{"formula": "gallium bismuthide", "sg": "#164", "xc": "r²SCAN+rVV10", "calculated density [g/cm^3]": 7.83, "ΔE vs. competing phases [meV/atom]": 156, "cohesive energy (E_coh) [eV atom⁻¹]": 2.63, "DOS at the Fermi level [per eV per atom]": 0.54}
{"formula": "Ta₄Nb₂RhSe₂", "sg": "#139", "xc": "rev-vdW-DF2", "calculated density [g/cm^3]": 11.84, "ΔE vs. competing phases [meV/atom]": 130, "DOS at the Fermi level [per eV per atom]": 0.60}
{"formula": "Bi2CrGeO8", "sg": "P21/m", "xc": "r²SCAN", "calculated density [g/cm^3]": 6.18, "cohesive energy (E_coh) [eV atom⁻¹]": 4.52}
{"formula": "Y6Mg5Si4", "sg": "Immm", "xc": "r²SCAN", "calculated density [g/cm^3]": 3.48, "ΔE vs. competing phases [meV/atom]": 161, "cohesive energy (E_coh) [eV atom⁻¹]": 3.87, "DOS at the Fermi level [per eV per atom]": 0.59}
{"formula": "Ni₂GeSi", "sg": "#26", "xc": "r²SCAN", "calculated density [g/cm^3]": 7.19, "ΔE vs. competing phases [meV/atom]": 47, "cohesive energy (E_coh) [eV atom⁻¹]": 4.81, "DOS at the Fermi level [per eV per atom]": 0.27}
{"formula": "BiSc3Ti5O16", "sg": "C2/m", "xc": "r²SCAN", "calculated density [g/cm^3]": 4.35, "ΔE vs. competing phases [meV/atom]": 44, "cohesive energy (E_coh) [eV atom⁻¹]": 6.58}
{"formula": "Ba₅Si₄O₈Cl₁₀", "sg": "#164", "xc": "r²SCAN", "calculated density [g/cm^3]": 3.16, "ΔE vs. competing phases [meV/atom]": 36, "cohesive energy (E_coh) [eV atom⁻¹]": 5.34}
{"formula": "Pd₃AuB", "sg": "#221", "xc": "r²SCAN", "calculated density [g/cm^3]": 12.15, "cohesive energy (E_coh) [eV atom⁻¹]": 4.53, "DOS at the Fermi level [per eV per atom]": 0.091}
{"formula": "NbMoAs₂S₄", "sg": "#14", "xc": "GGA-PBEsol", "calculated density [g/cm^3]": 5.19, "ΔE vs. competing phases [meV/atom]": 42, "DOS at the Fermi level [per eV per atom]": 0.34}
{"formula": "TiW2O5(PO4)2", "sg": "P21", "xc": "r²SCAN+U", "calculated density [g/cm^3]": 4.67, "ΔE vs. competing phases [meV/atom]": 62}
{"formula": "CdTe₃", "sg": "#164", "xc": "r²SCAN+D4", "calculated density [g/cm^3]": 6.04, "ΔE vs. competing phases [meV/atom]": 256, "DOS at the Fermi level [per eV per atom]": 0.85}
{"formula": "MgBeF₄", "sg": "#141", "xc": "r²SCAN", "calculated density [g/cm^3]": 3.15, "ΔE vs. competing phases [meV/atom]": 38, "cohesive energy (E_coh) [eV atom⁻¹]": 5.14}
{"formula": "Fe₃B₂", "sg": "#127", "xc": "r²SCAN", "calculated density [g/cm^3]": 7.12, "ΔE vs. competing phases [meV/atom]": -4, "cohesive energy (E_coh) [eV atom⁻¹]": 5.52, "DOS at the Fermi level [per eV per atom]": 0.43}
{"formula": "RbAg₂NbS₄", "sg": "#23", "xc": "r²SCAN", "calculated density [g/cm^3]": 4.15, "ΔE vs. competing phases [meV/atom]": 43, "cohesive energy (E_coh) [eV atom⁻¹]": 3.94}
{"formula": "BaSc24S25", "sg": "I4/m", "xc": "r²SCAN", "calculated density [g/cm^3]": 3.69, "ΔE vs. competing phases [meV/atom]": 55, "cohesive energy (E_coh) [eV atom⁻¹]": 5.53, "DOS at the Fermi level [per eV per atom]": 0.51}
{"formula": "GaAl₁₅C₄O₁₆", "sg": "#6", "xc": "r²SCAN", "calculated density [g/cm^3]": 2.88, "ΔE vs. competing phases [meV/atom]": 56, "cohesive energy (E_coh) [eV atom⁻¹]": 6.13}